First-principles data

[r2SCAN] Fe1 Mn1 Sn4 (space group I4/mcm, No. 140): DOS at E_F with SOC = 0.27 per eV per atom